Task: estimate the PBEsol result for Sr2ZrNbO6 (#123).
Answer: ρ_calc 5.581 g/cm³, average nearest-neighbor distance 2.193 Å, lattice parameter a 4.074 Å, lattice constant c 8.164 Å and average nearest-neighbor distance at the 4-coordinate Nb site 2.017 Å

Q: What does PBE give for Ti (Im-3m)?
A: The DOS near EF (about ±0.2 eV) is 2.316 states/eV per atom and the ⟨vF⟩ is 2.972 10⁵ m/s.

Task: estimate the MACE-MPA-0 (machine-learned potential) result for Zr3Mo2Si3 (#193).
Answer: lowest ω_opt(Γ) (< 0 if imaginary) 85.54 cm-1

Task: estimate the LDA result for h-ScN.
Answer: Hill-averaged shear modulus GH 73.51 GPa, Young's modulus (Voigt–Reuss–Hill average) 194.4 GPa and Poisson's ratio νH in the Hill approximation 0.322

Q: What does PBE give for BaAlSiH (P3m1) (-1% biaxial strain in the (0001) plane)?
A: The CBM effective mass is 0.30 m_e.

Q: What does GFN1-xTB (tight binding) give for a sheet of NbSe2 (strained +1% along both in-plane axes)?
A: The lowest ω_opt(Γ) (< 0 if imaginary) is 110.0 cm-1.

Task: estimate the WC result for InGa2P2As (I-4m2).
Answer: CBM effective mass 0.04 m_e

Task: estimate the PBEsol+U result for Mg4CuO5 (#139).
Answer: DOS near EF (about ±0.2 eV) 0.285 states/eV per atom